DFT results

At the r2SCAN ΔSCF on r2SCAN+rVV10 geometries level, a C atom (bonded to 3 H and Pt; C-Pt 2.03 Å; one of 2 alike) of intact adsorbed Pt(MeCp)Me3 on bare β-Si3N4 (0001) surface (coverage 0.67 per nm²) (remark: not checked against measurements; the surface is metastable, as it has a lower form; partly dissociated, with a bond stretched by over 18%; at best metastable, as a reacted form is lower) shows a core-level C 1s binding-energy shift (relative to C bonded to 3 H and Pt in gaseous Pt(MeCp)Me3) of 0.04 eV, an initial-state part of the C 1s shift (relative to C bonded to 3 H and Pt in gaseous Pt(MeCp)Me3) of 1.25 eV and a final-state (screening) part of the C 1s shift (relative to C bonded to 3 H and Pt in gaseous Pt(MeCp)Me3) of -1.21 eV. According to PBEsol ΔSCF on r2SCAN+rVV10 geometries, a C atom (bonded to 3 F and C; C-F 1.31 to 1.43 Å, C-C 1.54 Å) of intact adsorbed hexafluoroacetylacetone (enol) on bare monoclinic HfO2(001) (coverage 0.95 per nm²) (remark: not checked against measurements; the surface is metastable, as it has a lower form; at best metastable, as a reacted form is lower; a bond of the surface opens; less sure, as electrons probably drifted into a level that the hole pulls down) has a C 1s binding energy shift relative to gas-phase Hhfac (C bonded to 3 F and C, at 1.34, 1.34, 1.34 and 1.52 Å from its heavy neighbors) of -0.96 eV. At the PBEsol ΔSCF on HSE06 geometries level, a C atom (bonded to 1 C at 1.65 Å and 3 Si at 1.92 to 1.94 Å; bonded to the added C; 3.8 Å into the 4H-SiC from the interface) at C on Si's site (charge 0; 3.7 Å into the 4H-SiC from the interface) in a stack of nitrided SiO2/4H-SiC(11-20) (remark: atoms' shifts narrowly missed their lab check; one small model of the interface) shows a C 1s BE shift (reference: mean peak position inside defect-free 4H-SiC) of 0.65 eV, a C 1s binding energy shift due to initial-state effects, relative to the line averaged over the 4H-SiC interior before the defect is introduced of 0.72 eV and a final-state (FS) part of the carbon 1s photoemission line shift from the interior average of the 4H-SiC in the absence of the defect of -0.07 eV. At the all-electron r2SCAN ΔSCF on r2SCAN+rVV10 geometries level, a C atom (bonded to H, O and C) of gaseous butanal (isolated molecule) shows a C 1s chemical shift referenced to the carbon atom bonded to 4 H in the free CH4 molecule of 2.79 eV. According to HSE06 ΔSCF on r2SCAN+rVV10 geometries, a C atom (in C8H24N4Ta; bonded to 3 H and N; one of 8 alike) of the adsorbed product of the step O-H* + Ta(NMe2)5 → O-Ta(NMe2)4* + HNMe2 on surface-hydroxylated bixbyite-structured In2O3(111) bearing 3.4 bridge-bonded OH per nm² (coverage 0.56 per nm²) (remark: not checked against measurements; the product may have lower forms) has a C 1s core-level shift referenced to C with 3 H neighbours and one N neighbour in Ta(NMe2)5 vapour of -0.50 eV. According to RPBE ΔSCF on r2SCAN+rVV10 geometries, a C atom (in C4H10N; bonded to 3 H and C; C-C 1.51 Å) of reacted Hf(NEt2)4 (split into C12H30HfN3 (on O) and C4H10N (on Mo)) on Mo(110) surface with a 1/2 ML (2×1) oxygen overlayer in threefold sites (coverage 0.55 per nm²) (remark: not checked against measurements; other products may be lower) has a core-level C 1s binding-energy shift (relative to C bonded to 3 H and C in gaseous Hf(NEt2)4, after adding the adsorbate-free surface's work function) of -0.54 eV. At the RPBE ΔSCF on r2SCAN+rVV10 geometries level, a C atom (bonded to 2 H, N and C; C-N 1.45 Å, C-C 1.53 Å) of intact adsorbed Hf(NEtMe)4 on bare TiN(100) (coverage 0.56 per nm²) (remark: not checked against measurements; the hole is probably overscreened in this small cell; a charge-transfer final state, so the main line may lie higher) shows a core-level C 1s binding-energy shift (relative to C bonded to 2 H, N and C in gaseous Hf(NEtMe)4, after adding the adsorbate-free surface's work function) of -1.29 eV. According to r2SCAN ΔSCF on r2SCAN+rVV10 geometries, a C atom (bonded to 3 H and Si; one of 3 alike) of intact adsorbed SiHMe3 on hydroxylated monoclinic ZrO2 (-111) facet with 4.5 μ-OH groups per nm² (coverage 0.75 per nm²) (remark: not checked against measurements) has a core-level C 1s binding-energy shift (relative to C bonded to 3 H and Si in gaseous SiHMe3) of -0.58 eV, an initial-state part of the C 1s shift (relative to C bonded to 3 H and Si in gaseous SiHMe3) of 0.42 eV and a final-state (screening) part of the C 1s shift (relative to C bonded to 3 H and Si in gaseous SiHMe3) of -1.00 eV. At the r2SCAN ΔSCF on r2SCAN+rVV10 geometries level, a C atom (in C6H18N3Ti; bonded to 3 H and N; one of 6 alike) of the adsorbed product of the step O-H* + Ti(NMe2)4 → O-Ti(NMe2)3* + HNMe2 on amorphous Ta2O5 with 4.7 OH groups/nm² (coverage 0.79 per nm²) (remark: not checked against measurements; one small patch, and a learned potential made the glass; the surface is metastable, as it has a lower form; the product may have lower forms) shows a C 1s binding energy shift with respect to C bonded to 3 H and N in gaseous tetrakis(dimethylamido)titanium, average of 8 such atoms of -0.80 eV, an initial-state part of the C 1s shift (relative to C bonded to 3 H and N in gaseous Ti(NMe2)4, a mean over 8 such atoms) of 0.16 eV and a final-state (screening) part of the C 1s shift (relative to C bonded to 3 H and N in gaseous Ti(NMe2)4, a mean over 8 such atoms) of -0.96 eV. At the r2SCAN ΔSCF on r2SCAN+rVV10 geometries level, a C atom (in C5H8O2; bonded to 2 C and O) of reacted acetylacetone (enol) (turned into C6H11O2 (with CH3 from the slab, on Si)) on amorphous SiO2 terminated with 2.1 OSiMe3 and 2.1 OH per nm² (coverage 0.69 per nm²) (remark: not checked against measurements; one small patch, and a learned potential made the glass; the surface is metastable, as it has a lower form; other products may be lower) shows a C 1s core-level binding energy shift ΔE_B referenced to C bonded to O and 2 C in the free Hacac molecule (1.31, 1.38 and 1.49 Å from its heavy neighbors) of -1.82 eV, an initial-state part of the C 1s shift (relative to C bonded to O and 2 C in gaseous Hacac, 1.31, 1.38 and 1.49 Å from its heavy neighbours) of -1.18 eV and a final-state (screening) part of the C 1s shift (relative to C bonded to O and 2 C in gaseous Hacac, 1.31, 1.38 and 1.49 Å from its heavy neighbours) of -0.64 eV. According to RPBE ΔSCF on r2SCAN+rVV10 geometries, a C atom (in C6H19N3Si; bonded to 3 H and N; one of 6 alike) of reacted SiH(NMe2)3 (rearranged) on Ir(111), with a quarter layer of O in fcc hollows (2×2) (coverage 0.98 per nm²) (remark: not checked against measurements; other products may be lower) has a ΔBE(C 1s) vs. C bonded to 3 H and N in SiH(NMe2)3(g) (adsorbate-free surface work function added) of 0.03 eV. At the PBEsol ΔSCF on r2SCAN+rVV10 geometries level, a C atom (in C4H10AlO; bonded to 3 H and C; 3.2 Å above the adsorbate-free surface's top heavy atom) of reacted AlMe2(OiPr) (split into C4H10AlO (on Ga and O) and CH3 (on Ga)) on bare β-Ga2O3 (010) surface (coverage 0.73 per nm²) (remark: not checked against measurements; the surface is metastable, as it has a lower form; other products may be lower) shows a C 1s core-level shift (CLS) referenced to the C atom with 3 H and one C as neighbors in an isolated AlMe2(OiPr) molecule of -0.37 eV. At the r2SCAN ΔSCF on r2SCAN+rVV10 geometries level, a C atom (in C2H3O2, which has no bond to the surface; bonded to 2 O and C) of reacted acetic acid (split into C2H3O2 (with no bond to the surface) and H (on N)) on NH2/H-terminated GaN(10-10) (one NH2 on each top-layer Ga, one H on each top-layer N) (coverage 1.01 per nm²) (remark: not checked against measurements; other products may be lower) shows a C 1s binding energy shift relative to C bonded to 2 O and C in gas-phase AcOH of -3.20 eV, a C 1s chemical shift in the initial-state approximation, referenced to carbon bonded to 2 O and one C in the free AcOH molecule of -1.42 eV and a final-state contribution to the C 1s core-level shift relative to C bonded to 2 O and C in gas-phase AcOH of -1.78 eV. According to PBEsol ΔSCF on r2SCAN+rVV10 geometries, a C atom (bonded to 3 H and N; one of 2 alike) of intact adsorbed SiH3(NMe2) on bare Cu(111) slab (coverage 1.14 per nm²) (remark: not checked against measurements) has a core-level C 1s binding-energy shift (relative to C bonded to 3 H and N in gaseous SiH3(NMe2), after adding the adsorbate-free surface's work function) of -1.01 eV. According to PBEsol ΔSCF on r2SCAN+rVV10 geometries, a C atom (in CHO2; bonded to H and 2 O, and to 2 Ti of the surface) of reacted HCOOH (split into CHO2 (on Ti) and H (on Ti)) on bare Ti(0001) slab (coverage 0.84 per nm²) (remark: not checked against measurements; other products may be lower) has a ΔBE(C 1s) vs. C bonded to H and 2 O in HCOOH(g) (adsorbate-free surface work function added) of -4.12 eV. At the r2SCAN ΔSCF on r2SCAN+rVV10 geometries level, a C atom (in C2H3O2; bonded to 3 H and C) of the adsorbed product of the step OH* + AcOH → OAc* + H2O on rutile SnO2(110) hydroxylated to 4.7 terminal OH and 4.7 bridging OH per nm² (coverage 0.78 per nm²) (remark: not checked against measurements; the product may have lower forms) shows a C 1s binding energy shift relative to C bonded to 3 H and C in gas-phase AcOH of -1.32 eV, a C 1s chemical shift in the initial-state approximation, referenced to carbon bonded to 3 H and one C in the free AcOH molecule of -0.15 eV and a final-state contribution to the C 1s core-level shift relative to C bonded to 3 H and C in gas-phase AcOH of -1.17 eV.